With r2SCAN meta-GGA, we obtain for intergranular chlorine diffusion along the Σ3(112)[1-10] symmetrical tilt boundary in fcc copper (remark: this method missed its lab check; may depend on the cell's width) a diffusion barrier of the Cl_CuV_Cu pair along [1-10] of 0.80 eV.